When oxygen-vacancy–nitrogen complex near the interface of an amorphous Al₂O₃ film on amorphous SiO₂ (1.2 Å into the amorphous Al2O3 from interface 1) is calculated with TASK (remark: one site in one model; the glass itself may hold the carrier; includes a wider rearrangement of the stack; the same calculation in HSE06 missed its lab check), the transition level above valence band of amorphous Al2O3 (+2/+1) is 0.52 eV and the transition level above valence band of amorphous Al2O3 (+1/0) is 0.75 eV.